monoclinic HfO2 [P21/c], Co migration by the interstitial mechanism, path: the lowest for long-range travel along one line, charge +2 by HSE (remark: a change of spin could lower the barrier; not checked against measurements) → migration barrier 3.47 eV
Rh vacancy on the Rh/Si-terminated (010) surface of MnP-type RhSi, without surface reconstruction by GGA-PBEsol (remark: the same calculation in r2SCAN missed its lab check on pure metals' adatoms) → migration barrier (along [100]) 1.04 eV, activation energy of diffusion, formation plus migration (along [100], stoichiometric crystal at 300 °C) 1.89 eV
diffusion of the interstitial Cu in bulk rock-salt TiN by GGA-PBEsol (remark: not checked against measurements) → migration barrier 1.27 eV
4H-SiC [P63mc], S migration by the interstitial mechanism, path: the lowest for long-range travel within one plane, charge 0 by GGA-PBEsol (remark: not checked against measurements) → migration barrier 1.22 eV
TiTaN2 [I41/amd], vacancy-mediated cobalt diffusion, ordered alloy, substitutional on the N site, paired with a N vacancy by optB86b-vdW on r2SCAN geometries (remark: not checked against measurements; activation energies built on it missed their lab check) → migration barrier (in all three dimensions) 2.47 eV, top of the highest hop in which the guest moves (above the lowest guest-vacancy pair) 2.06 eV
dititanium nitride [P42/mnm], vacancy-mediated tungsten diffusion, substitutional on the Ti site, paired with V_Ti by RPBE on r2SCAN geometries (remark: not checked against measurements; activation energies built on it missed their lab check) → migration barrier (in all three dimensions) 3.44 eV, top of the highest hop in which the guest moves (above the lowest guest-vacancy pair) 3.44 eV
zirconium diboride [P6/mmm], vacancy-mediated copper diffusion, substitutional on the Zr site, paired with V_Zr by r²SCAN (remark: not checked against measurements; an upper bound; activation energies built on it missed their lab check) → migration barrier (within the (001) plane) 4.10 eV, top of the highest hop in which the guest moves (above the lowest guest-vacancy pair) 0.15 eV
face-centered cubic gold, diffusion of the W_Au-V_Au complex, path: the lowest for long-range travel by r²SCAN → migration barrier 1.47 eV
Ti2CN [I41/amd], Cu_i migration, alloy with ordered site occupancies by r²SCAN (remark: not checked against measurements) → migration barrier (along [100]) 1.49 eV, migration barrier (in all three dimensions) 1.61 eV, solution energy at the highest saddle (against bulk Cu) 8.12 eV
α-alumina [R-3c], Mg_i migration, path: the lowest for long-range travel, charge +2 by GGA-PBEsol (remark: not checked against measurements) → migration barrier 2.68 eV, migration volume (positive if pressure raises the barrier) 10.1 Å³, slope of the migration barrier with tensile biaxial strain in the (001) plane -23 meV/%, slope of the migration barrier with tensile strain under uniaxial stress along [100] (minimum over orientations) -31 meV/%, slope of the migration barrier with tensile strain under uniaxial stress along [100] (maximum over orientations) 11 meV/%
Ta4N3 [I4/mmm], vacancy-mediated molybdenum diffusion, ordered alloy, substitutional on the Ta site, paired with a Ta vacancy by HSE06 on r2SCAN geometries (remark: not checked against measurements; a hybrid on so coarse a k-mesh is unreliable in a metal; activation energies built on it missed their lab check) → migration barrier (within the (001) plane) 4.81 eV
carbon [Fd-3m], Hf_i migration, path: the lowest for long-range travel, charge 0 by HSE → migration barrier 3.43 eV
Ni5Al3 [Cmmm], aluminum self-interstitial, with b the longer of the a and b axes by GGA-PBEsol (remark: the same calculation in r2SCAN missed its lab check on diffusion in compounds; its lowest form is Al on Ni's site plus Ni interstitial; a lower path may exist) → migration barrier (along a) 0.91 eV, activation energy of diffusion, formation plus migration (along a, stoichiometric crystal at 300 °C) 4.86 eV, migration barrier counted from the lowest metastable state on its path (along a) 0.49 eV, saddle-point energy relative to the unreconstructed defect (along a) 0.48 eV, migration barrier (along b) 1.52 eV, activation energy of diffusion, formation plus migration (along b, stoichiometric crystal at 300 °C) 5.46 eV
aluminum vacancy on a D022-structured Al3Ti surface with (001) orientation and an outermost Al layer, bulk-truncated surface, most stable termination by r²SCAN (remark: this method missed its lab check on pure metals' adatoms) → migration barrier 0.27 eV, activation energy of diffusion, formation plus migration (stoichiometric crystal at 300 °C) 0.96 eV
titanium carbide [Fm-3m], vacancy-mediated copper diffusion, substitutional on the C site, paired with V_C by HSE06 on r2SCAN geometries (remark: not checked against measurements; a hybrid on so coarse a k-mesh is unreliable in a metal; activation energies built on it missed their lab check) → migration barrier (in all three dimensions) 2.84 eV
adsorbed Ru atom on Ru/Si-terminated RuSi(110) (CsCl structure), without surface reconstruction by GGA-PBEsol (remark: the same calculation in r2SCAN missed its lab check on pure metals' adatoms; its lowest form is Ru on Si's site plus Si adatom; uses lower magnetic states in which it wasn't relaxed) → migration barrier (along [001]) 1.15 eV, activation energy of diffusion, formation plus migration (along [001], stoichiometric crystal at 300 °C) 4.12 eV, migration barrier counted from the lowest metastable state on its path (along [001]) 0.82 eV, migration barrier (across [001]) 1.52 eV, activation energy of diffusion, formation plus migration (across [001], stoichiometric crystal at 300 °C) 4.50 eV, migration barrier counted from the lowest metastable state on its path (across [001]) 1.20 eV